First-principles data

When Sc2InBN4 in No. 123 is calculated with GGA-PBEsol, the density of states within about 0.2 eV of the Fermi energy is 0.113 states/eV per atom, the G_VRH is 82.09 GPa, the Young's modulus (Voigt–Reuss–Hill average) is 200.0 GPa, the second-order elastic constant C11 is 261.1 GPa, the second-order elastic constant C12 is 32.95 GPa and the second-order elastic constant C13 is 57.81 GPa. We ran r2SCAN meta-GGA on V3MoO6 in No. 146 (+2.4% biaxial strain in the (0001) plane) (remark: doubtful: the cells may be in different spin or electronic states, so their differences needn't come from the stated change) and found that its density of states within about 0.2 eV of the Fermi energy is 0.705 states/eV per atom, its spin polarization P close to the Fermi level is 38.10 %, its maximum local spin moment is 1.878 Bohr magnetons and its strain energy is 68.15 meV/atom. We ran rSCAN on MoSi in Cmmm (on the lattice of TiSi) and found that its density of states within about 0.2 eV of the Fermi energy is 0.823 states/eV per atom. When bcc columbium (at 12 GPa) is calculated with WC, the density of states within about 0.2 eV of the Fermi energy is 1.390 states/eV per atom and the average electron speed at the Fermi level is 6.055 10⁵ m/s. When TaSTe in No. 187 is calculated with optB86b-vdW, the density of states within about 0.2 eV of the Fermi energy is 1.163 states/eV per atom. When Pd3Au in No. 139 is calculated with GGA-PBE, the density of states within about 0.2 eV of the Fermi energy is 1.405 states/eV per atom. We ran GGA-PBEsol on PtPdSi in No. 119 (on the lattice of PtNiSi) and found that its density of states within about 0.2 eV of the Fermi energy is 0.393 states/eV per atom and its average electron speed at the Fermi level is 6.931 10⁵ m/s. When PtNiAl3 in No. 156 (+3% biaxial strain in the (0001) plane) is calculated with GGA-PBEsol, the density of states within about 0.2 eV of the Fermi energy is 0.228 states/eV per atom. When zirconium(III) nitride in No. 194 (-2% uniaxial strain along [1-100]) is calculated with GGA-PBE, the density of states within about 0.2 eV of the Fermi energy is 0.281 states/eV per atom, the strain energy is 6.624 meV/atom and the uniaxial stress (+ tensile, − compressive) is -8.537 GPa. When hcp elemental rubidium is calculated with WC, the density of states within about 0.2 eV of the Fermi energy is 0.907 states/eV per atom. We ran r²SCAN+rVV10 on InB3N2As2 in No. 156 (on the lattice of GaB3N2As2) and found that its density of states within about 0.2 eV of the Fermi energy is 0.149 states/eV per atom. We ran GGA-PBEsol on CoAgCu2 in Pmm2 (+1.6% uniaxial strain along [001], other dimensions held) and found that its density of states within about 0.2 eV of the Fermi energy is 0.886 states/eV per atom, its average electron speed at the Fermi level is 2.940 10⁵ m/s, its spin polarization P close to the Fermi level is -62.61 %, its maximum local spin moment is 1.638 Bohr magnetons and its strain energy is 1.033 meV/atom. When RhSn in No. 198 (-1% uniaxial strain along [110]) is calculated with rSCAN (remark: doubtful), the density of states within about 0.2 eV of the Fermi energy is 0.229 states/eV per atom. When NiCu in No. 187 is calculated with rSCAN (remark: doubtful), the density of states within about 0.2 eV of the Fermi energy is 0.793 states/eV per atom, the spin polarization P close to the Fermi level is -48.90 % and the maximum local spin moment is 0.382 Bohr magnetons. When W3Ag in No. 10 (at 5 GPa) is calculated with rev-vdW-DF2, the density of states within about 0.2 eV of the Fermi energy is 0.632 states/eV per atom. When a sheet of MoReTe4 is calculated with DFT-LDA, the density of states within about 0.2 eV of the Fermi energy is 0.361 states/eV per atom. We ran GGA-PBE on BaPt5 in No. 191 (+1.5% biaxial strain in the (0001) plane) and found that its density of states within about 0.2 eV of the Fermi energy is 0.680 states/eV per atom, its strain energy is 4.949 meV/atom and its half-trace of the in-plane stress tensor (compression negative) is 2.734 GPa. When WZr3Si2Ge2 in Pm (on the lattice of WTi3Si2Ge2) is calculated with r2SCAN meta-GGA, the density of states within about 0.2 eV of the Fermi energy is 0.518 states/eV per atom. When Nb3Ta3PtAl in No. 146 is calculated with GGA-PBEsol, the density of states within about 0.2 eV of the Fermi energy is 1.333 states/eV per atom. When Al4C2Sn in No. 160 is calculated with rev-vdW-DF2, the density of states within about 0.2 eV of the Fermi energy is 0.227 states/eV per atom. When TiMo in Cmmm (+3% uniaxial strain along [001], other dimensions held) is calculated with GGA-PBE, the density of states within about 0.2 eV of the Fermi energy is 1.389 states/eV per atom, the average electron speed at the Fermi level is 3.959 10⁵ m/s, the strain energy is 11.28 meV/atom and the uniaxial stress (+ tensile, − compressive) is 6.559 GPa. We ran GGA-PBEsol on FeCoNi2B2 in No. 42 (+2.4% uniaxial strain along [010], other dimensions held) and found that its density of states within about 0.2 eV of the Fermi energy is 0.916 states/eV per atom, its spin polarization P close to the Fermi level is -36.49 %, its maximum local spin moment is 1.973 Bohr magnetons, its strain energy is 5.205 meV/atom and its uniaxial stress (+ tensile, − compressive) is 8.140 GPa. We ran revPBE on Ag3In3Bi2 in No. 6 and found that its density of states within about 0.2 eV of the Fermi energy is 0.384 states/eV per atom. When AgCuCoSn in No. 25 (+1.5% shear strain between [010] and [100]) is calculated with GGA-PBEsol, the density of states within about 0.2 eV of the Fermi energy is 0.465 states/eV per atom, the strain energy is 0.649 meV/atom and the shear stress is 0.916 GPa.